1. am-InGaZnO$_{4}$, Ga atom (bonded to 4 O; 3.42 Å from the defect) at an O vacancy (charge +2; the missing O was bonded to 3 In and 1 Ga; nearest metals In at 2.2 Å, Ga at 2.4 Å, In at 2.4 Å, In at 2.6 Å and Ga at 3.4 Å): LAK on r²SCAN geometries (remark: such values missed their lab check; a learned potential made the glass) quadrupole interaction constant C_Q of the ⁷¹Ga nucleus 18.9 MHz